DFT results

compound	system	theory	remark	result
amorphous SiO2 surface at a coverage of 4.1 Si-CH3 groups per nm²	C atom (in a molecule with no bond to the surface; bonded to H, 2 C and Zr; one of 5 alike) of intact adsorbed ZrCp(NMe2)3, at a coverage of 0.69/nm²	r²SCAN on r²SCAN+rVV10 geometries	one small patch, and a learned potential made the glass	Bader atomic charge q(C) in the electronic ground state -0.11 e; QTAIM charge of C in the presence of the core hole, including the hole's charge -1.28 e; increase in the adsorbate's Bader electron population with the core hole (an overestimate of the charge transfer) 0.05; range (max − min) of C 1s shifts over like atoms in the initial-state approximation 0.06 eV
clean NiSi(010) (Pnma setting, b the shortest axis)	C atom (bonded to H and 2 C, and to Si of the surface) of intact adsorbed MgCp2, at a coverage of 0.89/nm²	r²SCAN on r²SCAN+rVV10 geometries	the thin slab distorts; the surface is metastable, as it has a lower form; partly dissociated, with a bond stretched by over 18%; at best metastable, as a reacted form is lower	Bader atomic charge q(C) in the electronic ground state -0.58 e; QTAIM charge of C in the presence of the core hole, including the hole's charge -1.40 e; increase in the adsorbate's Bader electron population with the core hole (an overestimate of the charge transfer) 0.62
F/Si(100)-(2×1) (1 ML, one F per dimer atom)	C atom (in C2H6Al; bonded to 3 H and Al; one of 2 alike) of reacted AlMe3 (split into C2H6AlF (with F from the slab, on F) and CH3 (on Si)), at a coverage of 0.85/nm²	r²SCAN on r²SCAN+rVV10 geometries	other products may be lower	Bader atomic charge q(C) in the electronic ground state -0.64 e; QTAIM charge of C in the presence of the core hole, including the hole's charge -1.37 e; increase in the adsorbate's Bader electron population with the core hole (an overestimate of the charge transfer) 0.10
gaseous triethoxoantimony (Sb(OEt)3)	C atom (bonded to 3 H and C; one of 3 alike), isolated molecule	r²SCAN on r²SCAN+rVV10 geometries	-	Bader atomic charge q(C) in the electronic ground state 0.01 e; QTAIM charge of C in the presence of the core hole, including the hole's charge -1.08 e; range (max − min) of C 1s shifts over like atoms in the initial-state approximation 0.26 eV
gaseous tetrakis(ethylmethylamido)hafnium (Hf(NEtMe)4)	C atom (bonded to 2 H, N and C; one of 4 alike), isolated molecule	r²SCAN on r²SCAN+rVV10 geometries	-	Bader atomic charge q(C) in the electronic ground state 0.46 e; QTAIM charge of C in the presence of the core hole, including the hole's charge -0.69 e
bare GaAs(110)	C atom (bonded to 3 H and C) of intact adsorbed EtSH, coverage 0.74 per nm²	r²SCAN on r²SCAN+rVV10 geometries	-	Bader atomic charge q(C) in the electronic ground state 0.02 e; QTAIM charge of C in the presence of the core hole, including the hole's charge -1.11 e; increase in the adsorbate's Bader electron population with the core hole (an overestimate of the charge transfer) 0.17
bare RuAl(110)	C atom (bonded to H, 2 C and Ru; one of 3 alike) of intact adsorbed (2,4-dimethylpentadienyl)(ethylcyclopentadienyl)ruthenium, coverage 1.00 per nm²	r²SCAN on r²SCAN+rVV10 geometries	partly dissociated, with a bond stretched by over 18%	Bader atomic charge q(C) in the electronic ground state -0.12 e; QTAIM charge of C in the presence of the core hole, including the hole's charge -1.19 e; increase in the adsorbate's Bader electron population with the core hole (an overestimate of the charge transfer) 0.92; range (max − min) of C 1s shifts over like atoms in the initial-state approximation 0.20 eV
surface-hydroxylated m-ZrO2(-111) (4.5 OH_br/nm²)	C atom (bonded to 3 H and C) of intact adsorbed EtSH, at a coverage of 0.75/nm²	r²SCAN on r²SCAN+rVV10 geometries	at best metastable, as a reacted form is lower	Bader atomic charge q(C) in the electronic ground state 0.00 e; QTAIM charge of C in the presence of the core hole, including the hole's charge -1.09 e; increase in the adsorbate's Bader electron population with the core hole (an overestimate of the charge transfer) 0.10
hydroxylated (0001) surface of wurtzite ZnO with 5.6 bridging OH groups per nm²	C atom (bonded to 2 O and C, and to O of the surface) of intact adsorbed acetic acid, at a coverage of 0.92/nm²	r²SCAN on r²SCAN+rVV10 geometries	the slab has an unscreened polarization field; at best metastable, as a reacted form is lower; a bond of the surface opens	Bader atomic charge q(C) in the electronic ground state 1.60 e; QTAIM charge of C in the presence of the core hole, including the hole's charge 0.44 e; increase in the adsorbate's Bader electron population with the core hole (an overestimate of the charge transfer) 0.65
gaseous dicarbonyl(cyclopentadienyl)(ethyl)ruthenium (RuCpEt(CO)2)	C atom (bonded to 3 H and C), in the isolated-molecule limit	r²SCAN on r²SCAN+rVV10 geometries	-	Bader atomic charge q(C) in the electronic ground state 0.09 e; QTAIM charge of C in the presence of the core hole, including the hole's charge -1.09 e
bare non-crystalline InGaZnO4	C atom (bonded to O and Co; C-O 1.14 Å, C-Co 1.76 Å; one of 5 alike) of intact adsorbed dicobalt hexacarbonyl tert-butylacetylene, at a coverage of 0.86/nm²	r²SCAN on r²SCAN+rVV10 geometries	one small patch, and a learned potential made the glass; less sure, as electrons probably drifted into a level that the hole pulls down	QTAIM charge of C in the presence of the core hole, including the hole's charge 0.49 e; increase in the adsorbate's Bader electron population with the core hole (an overestimate of the charge transfer) 0.09
Ir(111), with a quarter layer of O in fcc hollows (2×2)	C atom (bonded to 3 H and O) of intact adsorbed SiMe3(OMe), coverage 0.98 per nm²	r²SCAN on r²SCAN+rVV10 geometries	a bond of the surface opens	Bader atomic charge q(C) in the electronic ground state 0.41 e; QTAIM charge of C in the presence of the core hole, including the hole's charge -0.59 e; increase in the adsorbate's Bader electron population with the core hole (an overestimate of the charge transfer) 0.34
Mo(110), with half a layer of O in threefold hollows (2×1)	C atom (bonded to O and Co, and to 3 Mo of the surface; one of 2 alike) of intact adsorbed CoCp(CO)2, coverage 0.89 per nm²	r²SCAN on r²SCAN+rVV10 geometries	-	Bader atomic charge q(C) in the electronic ground state 0.05 e; QTAIM charge of C in the presence of the core hole, including the hole's charge -0.56 e; increase in the adsorbate's Bader electron population with the core hole (an overestimate of the charge transfer) 1.06; range (max − min) of C 1s shifts over like atoms in the initial-state approximation 0.20 eV
AlN(0001) with its top Al layer fully capped by NH2 and NH3 in a 3:1 ratio	C atom (in C4HF5; bonded to H and 2 C) of reacted hexafluorobutadiene (split into C4HF5 (with H from the slab, on N) and F (with no bond to the surface)), at a coverage of 1.00/nm²	r²SCAN on r²SCAN+rVV10 geometries	the slab has an unscreened polarization field; other products may be lower	Bader atomic charge q(C) in the electronic ground state 0.24 e; QTAIM charge of C in the presence of the core hole, including the hole's charge -1.20 e; increase in the adsorbate's Bader electron population with the core hole (an overestimate of the charge transfer) 0.28
distorted form of the adsorbate-free c-TaN(100) surface	C atom (bonded to 3 H and C; one of 2 alike) of intact adsorbed acetylacetone (enol), at a coverage of 0.65/nm²	r²SCAN on r²SCAN+rVV10 geometries	the thin slab distorts; the surface is metastable, as it has a lower form; at best metastable, as a reacted form is lower	Bader atomic charge q(C) in the electronic ground state 0.00 e; QTAIM charge of C in the presence of the core hole, including the hole's charge -1.13 e; increase in the adsorbate's Bader electron population with the core hole (an overestimate of the charge transfer) 0.44; range (max − min) of C 1s shifts over like atoms in the initial-state approximation 0.32 eV
bare MgO(100)	C atom (bonded to H and 2 C) of intact adsorbed acetylacetone (enol), coverage 0.71 per nm²	r²SCAN on r²SCAN+rVV10 geometries	at best metastable, as a reacted form is lower; less sure, as electrons probably drifted into a level that the hole pulls down	QTAIM charge of C in the presence of the core hole, including the hole's charge -1.27 e; increase in the adsorbate's Bader electron population with the core hole (an overestimate of the charge transfer) 0.15